Formula, Case, Functional, Remark, "Binding energy of H relative to an interstitial H 1.8 Å into the amorphous Si₃N₄, E_F at the GaN midgap (positive = bound) [eV]", "E_b (>0 bound) vs. interstitial H at 1.8 Å in a-Si₃N₄, E_F = E_CBM(GaN) [eV]"
N dangling bond plus added H (two Si back-bonds) near the Si₃N₄/GaN polar-face interfaces, "interface 2 between GaN (N face, (0001̄)) and amorphous Si₃N₄, 2.5 Å into the Si₃N₄", r2SCAN, one site in one model; a lower structure may be missing; not checked against measurements, 0.06, 0.40